{"formula": "MoONCl3 adsorbed on the Mo/N-terminated (001) surface of β-Mo2N", "xc": "rev-vdW-DF2", "remark": "some starts fell apart, so it may be short-lived", "shortest bond from adsorbate Mo to surface Mo [Å]": 2.81, "shortest bond from adsorbate Cl to surface Mo [Å]": 2.46, "shortest bond from adsorbate N to surface Mo [Å]": 2.02, "shortest bond from adsorbate O to surface Mo [Å]": 1.99, "longest Mo-Cl bond length within the adsorbate [Å]": 2.53, "Mo-N bond length within the adsorbate [Å]": 1.98}
{"formula": "MoO3 adsorbed on Mo(110)", "xc": "rev-vdW-DF2", "remark": "some starts fell apart, so it may be short-lived", "shortest bond from adsorbate Mo to surface Mo [Å]": 2.50, "shortest bond from adsorbate O to surface Mo [Å]": 2.10, "longest Mo-O bond length within the adsorbate [Å]": 2.19}